monoclinic In3As2Sb (Pm, No. 6), Sb_In⁰ (site 1 of 6), 24-atom cell, chemical potentials of the pure elements by DFT (r2SCAN) (remark: doubtful) → formation enthalpy 1.9 eV
monoclinic ordered Mg0.2Zn0.8S0.8Se0.2 (Cm, No. 8) by DFT-PBEsol → cell parameter a 6.694 Å, unit-cell edge length b 3.865 Å, c 16.00 Å
zinc-blende Si0.5Ge0.5 (110), slab thickness 4.0 Å, H-passivated by DFT (LDA) → theoretical lowest direct band-gap energy E_dir 2.166 eV
Zn3As2P4 (P-43m) by DFT-PBEsol (remark: doubtful: it includes the strain energy of another functional's geometry) → ΔHf 0.2 eV/atom
monoclinic IGZO (Cm, No. 8) by DFT (LDA) → me* 0.20 m₀; vs experiment: InGaZnO4 (amorphous): electron mass = 0.34 m_e
trigonal TaMoSe3Te (P3m1, No. 156), P_Te, 1-in-4 replacement by rev-vdW-DF2 → energy of substitution 0.2 eV
chalcopyrite beryllium silicon nitride (I-42d, No. 122), H_i⁰, 32-atom cell, chemical potentials of the pure elements by DFT (r2SCAN) → formation enthalpy 3.6 eV
triclinic ordered Zr0.25Ti0.75O2 (P1, No. 1) by hybrid DFT (HSE06) → theoretical maximum gap around the Fermi energy 4.092 eV, theoretical ε(lowest unoccupied) − ε(highest occupied) 4.092 eV
orthorhombic ordered Cs0.5Rb0.5CuO2 (Amm2, No. 38) by DFT-PBEsol → cell parameter a 5.445 Å, unit-cell edge length b 5.078 Å, c 11.87 Å, volumetric mass density 4.145 g cm⁻³, ⟨dNN⟩ 2.079 Å, smallest interatomic separation 1.822 Å
tetragonal γ-lithium aluminate (001), slab thickness = 7.9 Å by HSE06@PBE → theoretical lowest direct band-gap energy E_dir 5.418 eV
tetragonal LaNiBN (P4/nmm, No. 129), V_La⁰, 32-atom cell, chemical potentials of the pure elements by MACE-MPA-0 (machine-learned potential) → formation enthalpy 3.8 eV
monoclinic ordered Ga0.5Al0.5Sb (010) (Cm, No. 8), slab thickness = 8.8 Å by HSE06@PBE → electron affinity 3.7 eV
η-AuSn4 (001) (Ccce, No. 68), slab thickness = 12.9 Å by MACE-MPA-0 (machine-learned potential) → surface formation energy 0.4 J/m^2
rhombohedral ordered AlP0.5As0.5 (R3m, No. 160), Cd_Al (next to 3 As and 1 P), 1-in-14 replacement by DFT (LDA) (remark: doubtful: it includes the strain energy of another functional's geometry) → energy of substitution 1.9 eV
cubic CrFe2Al (Fm-3m, No. 225) by DFT-PBE → D(E) averaged from about 0.2 eV below to about 0.2 eV above EF 0.929 states/eV per atom, Fermi velocity averaged over the Fermi surface 1.268 10⁵ m/s, spin polarisation near the Fermi level 89.74 %, max. atomic spin moment ms 1.096 Bohr magnetons
Ru3Co (Imm2), (100) surface, 8.0 Å film by DFT-PBEsol → work function 4.6 eV